Simulation summary

| Formula | Space group | Case | Functional | Remark | Energy of formation [eV] |
|---|---|---|---|---|---|
| C₁₈H₁₈ClFeN | P-1, triclinic | neutral V_Cl, Cl-rich | r2SCAN+rVV10 | - | 3.1 |
| L21 AlCo₂Ti | - | neutral V_Ti, Ti-rich | r2SCAN | ends as Co on Ti's site beside a vacancy of Co | 3.8 |
| alpha-MoO₃ | Pnma, orthorhombic | neutral V_Mo, Mo-rich | r2SCAN+rVV10 | - | 11.7 |
| CuSb₂Y | P4/nmm, tetragonal | neutral V_Cu, Cu-rich | r2SCAN | - | 0.2 |
| Pb₃SnTe₄ | P4/mmm, tetragonal | neutral V_Te, 1d site (0.5, 0.5, 0.5), under Te-rich conditions | r2SCAN+rVV10 | - | 2.3 |
| BaS₂ | C2/c, monoclinic | neutral V_S, S-rich | r2SCAN+rVV10 | - | 0.9 |
| B₂Mo₅P | I4/mcm, tetragonal | neutral V_Mo, 4c position, (x, y, z) = (0, 0, 0), molybdenum-rich environment | r2SCAN | - | 1.1 |
| stannite Cu₂HgSnTe₄ | - | neutral V_Te, Te-rich | r2SCAN+rVV10 | ends as Hg on Te's site beside a vacancy of Hg | 1.6 |
| Ni3Sn-type AlLa₃ | P6₃/mmc, hexagonal | neutral V_Al, Al-rich | r2SCAN | - | 2.6 |
| CaLiO₉P₃ | P-1, triclinic | neutral V_O, Wyckoff position 2i (0.48, 0.24, 0.58), O-rich limit | r2SCAN | - | 4.3 |
| AuCd-type IrMo | - | neutral V_Ir, Ir-rich | r2SCAN | - | 3.6 |
| CSnTi₃ | Cmcm, orthorhombic | neutral V_C, C-rich | r2SCAN | - | 3.3 |
| Mg2HgCdS4 | I-42m | neutral S vacancy, S-rich | r2SCAN | - | 2.6 |
| monoclinic wolframite-type CuO₄W | - | neutral V_Cu, Cu-rich | r2SCAN | - | 3.3 |
| Fe₁₃Ga₃ | Amm2, orthorhombic | neutral V_Fe, lattice site 4e, (x, y, z) = (0.5, 0.25, 0.28), at the Fe-rich chemical potential | r2SCAN | - | 1.1 |
| Sn₅Te₇ | P-3m1, trigonal | neutral V_Sn, 1a position, fractional coordinates 0, 0, 0, tin-rich environment | r2SCAN+rVV10 | - | 0.8 |
| alpha-MgO₄S | - | neutral V_O, at (0, 0.25, 0.06), Wyckoff 8f, μ_O at the O-rich limit | r2SCAN | - | 3.0 |
| cubic Nb₃Sn | - | neutral V_Sn, Sn-rich | r2SCAN | ends as Nb on Sn's site beside a vacancy of Nb | 2.8 |
| C₃₄H₁₈O₂₀Sr₅ | P-1, triclinic | neutral V_H, Wyckoff position 2i (0.37, 0.64, 0.36), H-rich limit | r2SCAN+rVV10 | - | 1.8 |
| hexagonal O₃Y₂ | P-3m1, trigonal | neutral V_O, 1a position, fractional coordinates 0, 0, 0, oxygen-rich environment | r2SCAN | - | 6.6 |
| ZnC4N6 | Pnma | neutral C vacancy, site 4c at 0.06 0.25 0.48, C-rich | r2SCAN+rVV10 | - | 0.6 |
| AgCa₆Ir₂ | Immm, orthorhombic | neutral V_Ca, Wyckoff position 8m (0.3, 0, 0.25), Ca-rich conditions | r2SCAN | - | 1.5 |
| As₄Cu₁₂S₁₃ | I-43m, cubic | neutral V_As, As-rich | r2SCAN | - | 2.1 |
| quartz (O₂Si) | P3₂21, trigonal | neutral V_O, O-rich | r2SCAN | - | 5.6 |
| RhSn | P2₁3, cubic | neutral V_Sn, Sn-rich | r2SCAN | - | 2.4 |
| brownmillerite Sr2In2O5 | Ima2 | neutral O vacancy, site 8c at 0.14 0.08 0.44, O-rich | r2SCAN | - | 3.4 |
| FFeO₃Sr₂ | P4/nmm, tetragonal | neutral V_O, 4f site (0.75, 0.25, 0.25), under O-rich conditions | r2SCAN+U | - | 4.4 |
| PdGeS3 | C2/m | neutral Pd vacancy, Pd-rich | r2SCAN+rVV10 | - | 2.9 |
| epsilon-Cu₃Sn | Cmcm, orthorhombic | neutral V_Cu, 8g (0.25, 0.88, 0.25), copper-rich growth | r2SCAN | - | 0.3 |
| LaMgPbPr | F-43m, cubic | neutral V_La, La-rich | r2SCAN | - | 1.2 |
| YMg4Cu | Cmmm | neutral Mg vacancy, site 2a at 0 0 0, Mg-rich | r2SCAN | - | 0.9 |
| AgCa₆Ni₂ | Immm, orthorhombic | neutral V_Ag, 2d site (0.5, 0, 0.5), under Ag-rich conditions | r2SCAN | - | 0.8 |